r2SCAN predicts that Hf9InAl2 (P4/mmm) has a R(450 nm) of 55 %, a R(550 nm) of 60 %, a R(633 nm) of 60 % and a R(650 nm) of 59 %. r2SCAN gives Ga5Al2 (P4/mbm) a R(450 nm) of 90 %, a R(550 nm) of 90 %, a R(633 nm) of 91 % and a R(650 nm) of 91 %. r2SCAN+rVV10 gives TlS (R-3m) a R(450 nm) of 44 %, a R(550 nm) of 34 %, a R(633 nm) of 33 % and a R(650 nm) of 34 %. r2SCAN predicts that BaMgAgAl2 (Imm2) has a R(450 nm) of 54 %, a R(550 nm) of 60 %, a R(633 nm) of 57 % and a R(650 nm) of 56 %. r2SCAN gives CaPt2Si2 (I4/mmm) a R(450 nm) of 65 %, a R(550 nm) of 68 %, a R(633 nm) of 69 % and a R(650 nm) of 69 %. r2SCAN predicts that Sc4Rh5In (P4/mmm) has a R(450 nm) of 32 %, a R(550 nm) of 43 %, a R(633 nm) of 54 % and a R(650 nm) of 55 %. r2SCAN gives CaIrZnGe2 (I-4m2) a R(450 nm) of 43 %, a R(550 nm) of 41 %, a R(633 nm) of 38 % and a R(650 nm) of 40 %. r2SCAN gives V5CrAl2 (I4/mmm) a R(450 nm) of 58 %, a R(550 nm) of 60 %, a R(633 nm) of 63 % and a R(650 nm) of 62 %. r2SCAN predicts that TiCoRuSi (F-43m) has a R(450 nm) of 54 %, a R(550 nm) of 46 %, a R(633 nm) of 43 % and a R(650 nm) of 44 %. r2SCAN gives CaSc4S6 (Cmcm) a R(450 nm) of 23 %, a R(550 nm) of 14 %, a R(633 nm) of 9 % and a R(650 nm) of 8 %. r2SCAN gives Y2RhCu (Amm2) a R(450 nm) of 51 %, a R(550 nm) of 52 %, a R(633 nm) of 54 % and a R(650 nm) of 54 %. r2SCAN+rVV10 predicts that La3P2Te (P-3m1) has a R(450 nm) of 31 %, a R(550 nm) of 29 %, a R(633 nm) of 27 % and a R(650 nm) of 26 %.